Calculated properties

1. Ag1 Ge2 La1 Ru2 (space group P4mm): PET-OMat-S (machine-learned potential) (remark: without LO-TO splitting) highest zone-center phonon 268 cm-1
2. Au2 Ba1 In2 Mg1 (space group P$\bar{3}$m1): HSE06 hybrid DFT formation energy -0.56 eV/atom